DFT results

According to r2SCAN, CaRu(PO4)2 (space group C2/m) has an avg. Bader charge (Ca) of 1.70 e, an avg. Bader charge (Ru) of 2.01 e, an avg. Bader charge (P) of 3.87 e and an avg. Bader charge (O) of -1.43 e.
At the r²SCAN+U level, BiFeSbO6 (space group P-3) shows an avg. Bader charge (Bi) of 2.35 e, an avg. Bader charge (Fe) of 1.94 e, an avg. Bader charge (Sb) of 3.06 e and an avg. Bader charge (O) of -1.22 e.
At the r2SCAN level, BiGa2RuO8 (space group Cmmm) shows an avg. Bader charge (Bi) of 2.58 e, an avg. Bader charge (Ga) of 2.04 e, an avg. Bader charge (Ru) of 2.13 e and an avg. Bader charge (O) of -1.10 e.
According to r2SCAN, Sr2Ir4GaSn3 (space group P-4m2) has an avg. Bader charge (Sr) of 1.43 e, an avg. Bader charge (Ir) of -1.23 e, an avg. Bader charge (Ga) of 0.47 e and an avg. Bader charge (Sn) of 0.53 e.
At the r2SCAN level, GaCrRhO6 (space group P42nm) shows an avg. Bader charge (Ga) of 2.04 e, an avg. Bader charge (Cr) of 2.14 e, an avg. Bader charge (Rh) of 1.79 e and an avg. Bader charge (O) of -1.00 e.
According to r²SCAN+rVV10, K6CoS4 (space group P63mc) has an avg. Bader charge (K) of 0.78 e, an avg. Bader charge (Co) of 0.88 e and an avg. Bader charge (S) of -1.39 e.
At the r2SCAN level, La2FeAl (space group Cm) shows an avg. Bader charge (La) of 0.71 e, an avg. Bader charge (Fe) of -1.91 e and an avg. Bader charge (Al) of 0.49 e.
At the r2SCAN level, RbPaGeO5 (space group C2/c) shows an avg. Bader charge (Rb) of 0.86 e, an avg. Bader charge (Pa) of 3.04 e, an avg. Bader charge (Ge) of 2.46 e and an avg. Bader charge (O) of -1.27 e.
At the r2SCAN level, MgAg6Ga5 (space group C2/m) shows an avg. Bader charge (Mg) of 1.57 e, an avg. Bader charge (Ag) of -0.26 e and an avg. Bader charge (Ga) of 0.00 e.
At the r2SCAN level, MgZrPt (space group Pnma) shows an avg. Bader charge (Mg) of 1.53 e, an avg. Bader charge (Zr) of 1.54 e and an avg. Bader charge (Pt) of -3.07 e.
At the r2SCAN level, Y6In5Ga (space group Cmmm) shows an avg. Bader charge (Y) of 1.41 e, an avg. Bader charge (In) of -1.39 e and an avg. Bader charge (Ga) of -1.49 e.
At the r2SCAN level, V2Mo3Al (space group C2/m) shows an avg. Bader charge (V) of 0.47 e, an avg. Bader charge (Mo) of -0.48 e and an avg. Bader charge (Al) of 0.48 e.
At the r²SCAN+rVV10 level, AuRhTe4 (space group C2/m) shows an avg. Bader charge (Au) of -0.30 e, an avg. Bader charge (Rh) of -0.18 e and an avg. Bader charge (Te) of 0.12 e.
At the r²SCAN+U level, SrMn3O6 (space group Cc) shows an avg. Bader charge (Sr) of 1.67 e, an avg. Bader charge (Mn) of 1.85 e and an avg. Bader charge (O) of -1.20 e.
At the r2SCAN level, YAm4N5 (space group I4/m) shows an avg. Bader charge (Y) of 1.94 e, an avg. Bader charge (Am) of 1.64 e and an avg. Bader charge (N) of -1.70 e.
According to r2SCAN, CsGaUO2(PO4)2 (space group P-1) has an avg. Bader charge (Cs) of 0.93 e, an avg. Bader charge (Ga) of 2.06 e, an avg. Bader charge (U) of 3.11 e, an avg. Bader charge (P) of 3.89 e and an avg. Bader charge (O) of -1.39 e.
According to r2SCAN, TlP3O9 (space group Cc) has an avg. Bader charge (Tl) of 1.93 e, an avg. Bader charge (P) of 3.89 e and an avg. Bader charge (O) of -1.51 e.
At the r2SCAN level, Ag3SCl (space group P21) shows an avg. Bader charge (Ag) of 0.44 e, an avg. Bader charge (S) of -0.70 e and an avg. Bader charge (Cl) of -0.62 e.
According to r²SCAN+rVV10, C6H6AgNO3S (space group P21/c) has an avg. Bader charge (Ag) of 0.68 e, an avg. Bader charge (C) of 0.02 e, an avg. Bader charge (O) of -1.39 e, an avg. Bader charge (N) of -1.20 e, an avg. Bader charge (H) of 0.21 e and an avg. Bader charge (S) of 3.34 e.
According to r2SCAN, B2 PdCu has an avg. Bader charge (Pd) of -0.26 e and an avg. Bader charge (Cu) of 0.26 e.
At the r2SCAN level, La3Cu4P4O2 (space group I4/mmm) shows an avg. Bader charge (La) of 1.87 e, an avg. Bader charge (Cu) of 0.20 e, an avg. Bader charge (P) of -0.93 e and an avg. Bader charge (O) of -1.34 e.
At the r2SCAN level, UTcC2 (space group Pnma) shows an avg. Bader charge (U) of 1.90 e, an avg. Bader charge (Tc) of 0.90 e and an avg. Bader charge (C) of -1.40 e.
At the r2SCAN level, Zr6PdZn5 (space group Immm) shows an avg. Bader charge (Zr) of 1.17 e, an avg. Bader charge (Pd) of -1.67 e and an avg. Bader charge (Zn) of -1.07 e.
At the r2SCAN level, MgPt2Al9 (space group I41/amd) shows an avg. Bader charge (Mg) of 1.47 e, an avg. Bader charge (Pt) of -4.59 e and an avg. Bader charge (Al) of 0.86 e.
According to r2SCAN, ScCu5Al7 (space group Imm2) has an avg. Bader charge (Sc) of 1.46 e, an avg. Bader charge (Cu) of -1.44 e and an avg. Bader charge (Al) of 0.82 e.
At the r2SCAN level, In3CrS6 (space group R3) shows an avg. Bader charge (In) of 1.45 e, an avg. Bader charge (Cr) of 1.44 e and an avg. Bader charge (S) of -0.96 e.
According to r2SCAN, BaZn11 (space group I41/amd) has an avg. Bader charge (Ba) of 1.14 e and an avg. Bader charge (Zn) of -0.10 e.
At the r2SCAN level, K2CAsPO7 (space group P21/m) shows an avg. Bader charge (K) of 0.89 e, an avg. Bader charge (C) of 2.35 e, an avg. Bader charge (As) of 1.83 e, an avg. Bader charge (P) of 3.85 e and an avg. Bader charge (O) of -1.40 e.
According to r2SCAN, Sr2Pd9Sn4 (space group P-3m1) has an avg. Bader charge (Sr) of 1.40 e, an avg. Bader charge (Pd) of -0.53 e and an avg. Bader charge (Sn) of 0.49 e.
At the r2SCAN level, MgZnAl (space group Pnma) shows an avg. Bader charge (Mg) of 1.55 e, an avg. Bader charge (Zn) of -2.10 e and an avg. Bader charge (Al) of 0.56 e.
At the r²SCAN+rVV10 level, BaYbPBr (space group R3m) shows an avg. Bader charge (Ba) of 1.30 e, an avg. Bader charge (Yb) of 1.49 e, an avg. Bader charge (P) of -1.91 e and an avg. Bader charge (Br) of -0.88 e.
At the r²SCAN+rVV10 level, In4I3Br (space group P2/c) shows an avg. Bader charge (In) of 0.63 e, an avg. Bader charge (I) of -0.61 e and an avg. Bader charge (Br) of -0.69 e.